{"compound": "SrScCuTe₃", "space_group": "P2₁/m, #11", "system": "(010) face, 4.2 Å thick film", "method": "DFT-r2SCAN", "ionization potential [eV]": 5.3}